DFT results

* SrLu2HfO6 (space group R-3): HSE volume 15.0 Å³/atom
* Ti4GaC3 (space group P6_3/mmc): GGA-PBEsol volume 11.7 Å³/atom
* CdAsP (space group C2), at 2 GPa: r²SCAN volume 20.7 Å³/atom
* ordered K0.5Rb0.5CdIrCl6 (space group C2), uniaxial strain ∥ [100]: +1%: GGA-PBEsol volume 28.6 Å³/atom